First-principles data

crystal, symmetry, case, method, result
BeCdZnSe3, Imm2, -1.2% strain applied along the [010] axis, GLLB-SC, theoretical minimum direct energy gap 2.425 eV
NaSrRhF6, P312, "+2.4% (0001) biaxial strain, out-of-plane dimension fixed", DFT-HSE06, theoretical minimum direct energy gap 4.620 eV; E_strain 5.732 meV/atom; direction-averaged in-plane stress σ_ip (positive for tension) 2.836 GPa
Pb4SSe2Te, R3m, R3m order with 10% unlike pairs, SevenNet-l3i5 (machine-learned potential), formation energy from the elements -0.52 eV per atom
BeCd3Se2Te2, Pmm2, -, DFT-r2SCAN, bulk modulus K 50 GPa
Ga2AsBi, I-42d, -, WC, formation energy from the elements -0.12 eV per atom
BaNbP2, R-3m, -, DFT-HSE06, formation energy from the elements -0.88 eV per atom
Ti5W, P6/mmm, -, DFT-r2SCAN, D(E) averaged from about 0.2 eV below to about 0.2 eV above E_F 0.979 states/eV per atom
CoPd5, R32, at a pressure of 3 GPa, DFT-PBEsol, net spin moment 0.64 μ_B/atom